| crystal | symmetry | theory | D<sub>calc</sub> [g/cm^3] | energy relative to the most stable decomposition products [meV per atom] |
|---|---|---|---|---|
| Ni<sub>2</sub>SnO<sub>5</sub> | P2/m | r2SCAN+U+rVV10 | 5.88 | 50 |